DFT results

HSE predicts that Ti₄MnRh₃ (space group P4/mmm, #123) (remark: doubtful: the cells may differ in a second way, such as a distortion that only some of them made, so their differences needn't come from the stated change) has a density of states within about 0.4 eV of the Fermi level of 0.504 states/eV per atom.

SOGGA gives Sb substituting for Hf (12-fold site) in Hf5Te4 (space group I4/m) (1 in 15) a density of states within about 0.4 eV of the Fermi level of 0.507 states/eV per atom.

HSE12s predicts that Zn_Ni in Ca₄Ni (space group R3̄m, #166) (1/7 substitution) has a density of states within about 0.4 eV of the Fermi level of 0.666 states/eV per atom.

HSE gives Sb_Ge (site 2 of 3) in Sn₃Ge₅ (space group Fmm2, #42) (1/20 substitution) a density of states within about 0.4 eV of the Fermi level of 0.128 states/eV per atom.